Calculated properties

We ran r²SCAN on C2HfTa2 (Immm, orthorhombic) and found that its heat of formation is -0.81 eV/atom. When Ba2Cd2In (Immm, orthorhombic) is calculated with r²SCAN, the heat of formation is -0.42 eV/atom.